Simulation summary

Within the study of adsorption in HSE06 (starting from r2SCAN's structures), a ThZrO4(11-1) slab (No. 13) is found to have a HSE06 adsorption energy of F of 1.26 eV.
a HfZrO4(102) slab (No. 4) was studied in the study of adsorption in HSE06 (starting from r2SCAN's structures), where its HSE06 adsorption energy of F equals 0.85 eV.
Within the study of adsorption in HSE06 (starting from r2SCAN's structures), a BaAl2ZrO6(001) slab (No. 2) is found to have a HSE06 adsorption energy of F of 2.40 eV.
Within the study of adsorption in HSE06 (starting from r2SCAN's structures), a ScAlO3(100) slab (No. 12) is found to have a HSE06 adsorption energy of F of 2.49 eV.